Calculated properties

compound	symmetry	method	volume [Å³ per atom]
Cs<sub>2</sub>SrCeSe<sub>4</sub>	P2/m	r2SCAN+rVV10	35
Sc<sub>4</sub>AuInC<sub>2</sub>	P-6m2	DFT (r2SCAN)	18
Na<sub>3</sub>NdTb<sub>2</sub>Se<sub>6</sub>	C2/m	r2SCAN+rVV10	26
YHAt<sub>2</sub>	P6<sub>3</sub>/mmc	r2SCAN+rVV10	28
LiTb<sub>2</sub>CuO<sub>2</sub>Se<sub>2</sub>	P-4m2	DFT (r2SCAN)	17
Rb2KAuO2	Pnnm	r2SCAN+rVV10	23
LiBaNpTe<sub>3</sub>	Cmcm	r2SCAN+rVV10	33
SrRh<sub>3</sub>Al<sub>2</sub>	P6/mmm	DFT (r2SCAN)	18